Calculated properties

Compound, Case, Method, Remark, Molecular adsorption energy (negative if bound) [eV]
bare copper(111), "hydridodimethylaluminium adsorbed on a full inhibitor layer of butanethiol (bound by BuSH → C4H9S* + ½ H2; 6.1 per nm²), 1.48 nm² supercell", rev-vdW-DF2//r²SCAN+rVV10, not checked against measurements, -0.30